Calculated properties

Co2AgAl2 in No. 12; HSE06 (remark: doubtful); atomic volume 14.2 A^3/atom